Task: estimate the PBE result for dolomite-type Mg0.5Cd0.5CO3 (remark: doubtful).
Answer: hole mass (harmonic mean over directions) 3.008 m_e